r2SCAN+rVV10 gives (NH4)2SrFe(CN)6·2H2O (space group C2/c, monoclinic) a Fe 3d orbital occupancy per atom of 6.8, a centroid of the occupied Fe 3d PDOS (E_VBM = 0) of -1.42 eV, a C 2p orbital occupancy per atom of 2.5, a centroid of the occupied C 2p PDOS (E_VBM = 0) of -3.85 eV, an O 2p orbital occupancy per atom of 5.0 and a centroid of the occupied O 2p PDOS (E_VBM = 0) of -4.79 eV.
r2SCAN+rVV10 predicts that La2Te (space group Cmcm, orthorhombic) has a Te 5p orbital occupancy per atom of 4.2 and a DOS-weighted average of E − E_F over occupied Te 5p states of -3.79 eV.